DFT results

With rev-vdW-DF2, we obtain for the band of the O-H stretch of weakly hydrogen-bonded OH bonded to Si (one mode per cell) at the reacting site before the step O-H* + O-Ru(EtCp)* → (O)2Ru* + EtCpH (earlier: Ru(EtCp)(dmpd) binds at O-H and loses dmpd as Hdmpd; dmpd = 2,4-dimethylpentadienyl) on a-SiO2 terminated by OH at an areal density of 4.1 nm⁻² (supercell cross-section 1.5 nm²) (remark: not checked against measurements; one small patch, and a learned potential made the glass) an I_IR per cell (E ⊥ surface) of 1.1 km/mol. Calculations on the band of the bend of OH bonded to two Hf (the 2nd highest in wavenumber of 4 such; one mode per cell) at the reacting site after the step O-H* + MoO2Cl2 → O-MoO2Cl* + HCl on amorphous HfO2 with 6.7 OH per nm² (1.2 nm² cell) with r2SCAN+rVV10 (remark: not checked against measurements; one small patch, and a learned potential made the glass; the product may have lower forms) yield an I_IR per cell (E ⊥ surface) of 7.1 km/mol. With rev-vdW-DF2, we obtain for the band of the antisymmetric C-H stretch of CH3 bonded to N (the lower in wavenumber of 2 such; 2 modes per cell) at the reacting site before the step O-H* + O-SiMe2(NMe2)* → (O)2SiMe2* + HNMe2 (earlier: SiMe2(NMe2)2 binds at O-H and loses NMe2 as HNMe2) on hydroxylated α-Al2O3(0001), with 15.3 bridging OH per nm² (1.4 nm² cell) (remark: not checked against measurements) an I_IR per cell (E ⊥ surface) of 9.9 km/mol. With rev-vdW-DF2, we obtain for the band of the antisymmetric deformation of CH3 bonded to N (mixed with the antisymmetric deformation of CH3 bonded to C; the lower in wavenumber of 2 such; one mode per cell) at the reacting site after the step Si-H* + Hf(NEtMe)4 → Si-NEtMe* + HfH(NEtMe)3 on 2×1-reconstructed (100) face of silicon with one hydrogen atom chemisorbed on every dimer atom (supercell cross-section 1.2 nm²) (remark: not checked against measurements; the product may have lower forms) an I_IR per cell (E ⊥ surface) of 0.5 km/mol. Calculations on the band of the C-H stretch of CH2 bonded to C and three Ru (the higher in wavenumber of 2 such; one mode per cell) at the reacting site before the step Et* + H* → C2H6 (earlier: C2H6 dissociates at a bond to H) on clean Ru(0001) (supercell cross-section 1.0 nm²) with rev-vdW-DF2 (remark: not checked against measurements) yield an I_IR per cell (E ⊥ surface) of 1.9 km/mol. With PBEsol, we obtain for the band of the bend of OH bonded to Ga and In (mixed with the bend of OH bonded to two Zn; the lower in wavenumber of 2 such; one mode per cell) at the reacting site before the step O-SiH3* + H2O → O-SiH2(OH)* + H2 (earlier: SiH3(NiPr2) binds at O-H and loses NiPr2 as HNiPr2) on amorphous InGaZnO4 with 6.9 OH per nm² (1.2 nm² cell) (remark: not checked against measurements; one small patch, and a learned potential made the glass) an I_IR per cell (E ⊥ surface) of 0.3 km/mol. Calculations on the band of the antisymmetric Mo-O stretch of O bonded to three Mo (the lower in wavenumber of 2 such; one mode per cell) at the reacting site after the step OMe* → O* + CH3* (earlier: OMe is adsorbed alone) on bare Mo(110) (1.1 nm² cell) with r2SCAN+rVV10 (remark: not checked against measurements; the product may have lower forms) yield an I_IR per cell (E ⊥ surface) of 0.0 km/mol. With r2SCAN+rVV10, we obtain for the band of the O-H stretch of hydrogen-bonded OH bonded to Si (one mode per cell) at the reacting site after the step O-H* + SiMe3(NMe2) → O-SiMe3* + HNMe2 on β-Si3N4(0001) functionalized with OH at 6.0/nm² and NH at 6.0/nm² (supercell cross-section 1.5 nm²) (remark: not checked against measurements; the product may have lower forms) an I_IR per cell (E ⊥ surface) of 2.7 km/mol. Calculations on the band of the in-plane vibration of H bonded to three Rh (the lower in wavenumber of 2 such; one mode per cell) at the reacting site before the step F* + H* → HF (earlier: HF dissociates at a bond to H) on clean Rh(111) (supercell cross-section 1.0 nm²) with r2SCAN+rVV10 (remark: not checked against measurements) yield an I_IR per cell (E ⊥ surface) of 0.0 km/mol.